A Ga atom (neighbours O at 1.86, 1.89 and 1.92 Å; nearest metal Ga at 3.03 Å; 1.66 Å from the defect) with the most spin in its sphere at an O vacancy with one H 3.7 Å away (charge 0; as H on metal; the missing O was bonded to 3 Ga; the metals nearest to the vacant site are Ga at 1.7 Å, In at 2.2 Å, In at 2.3 Å, In at 3.0 Å and Ga at 3.4 Å) in amorphous In-Ga oxide (In:Ga = 1:2) was studied in r2SCAN (remark: not checked against measurements; a learned potential made the glass; this method's Ga and In couplings were 30 to 70% too small in two measured radicals; the isotropic part lacks core polarization; this form is never the stable one in HSE06), where its ⁶⁹Ga Fermi-contact hyperfine constant equals 1988 MHz, its ⁶⁹Ga hyperfine tensor eigenvalue closest to zero equals 1924 MHz, its intermediate-magnitude principal value of the ⁶⁹Ga hyperfine tensor equals 1927 MHz and its principal value of A(⁶⁹Ga) with the largest magnitude equals 2114 MHz.
Within r2SCAN, a Ga atom (neighbours O at 1.86, 1.87 and 2.06 Å; nearest metal Ga at 3.01 Å; 1.84 Å from the defect) with the most spin in its sphere at an O vacancy holding one H (charge 0; as H on metal; the missing O was bonded to 2 Ga and 1 Zn; nearest metals Ga at 1.8 Å, Ga at 1.8 Å, Ga at 3.5 Å, Zn at 3.6 Å and Zn at 3.6 Å) in a-Ga-Zn-O (cation ratio Ga:Zn = 1:1) (remark: not checked against measurements; a learned potential made the glass; this method's Ga and In couplings were 30 to 70% too small in two measured radicals; the isotropic part lacks core polarization; this form is never the stable one in HSE06) is found to have a ⁶⁹Ga Fermi-contact hyperfine constant of 4256 MHz, a ⁶⁹Ga hyperfine tensor eigenvalue closest to zero of 4189 MHz, an intermediate-magnitude principal value of the ⁶⁹Ga hyperfine tensor of 4192 MHz and a principal value of A(⁶⁹Ga) with the largest magnitude of 4387 MHz.